Simulation summary

crystal, symmetry, system, theory, surface energy [J/m²]
TiGe₂, Cmcm, (021)-oriented surface, r2SCAN, 1.06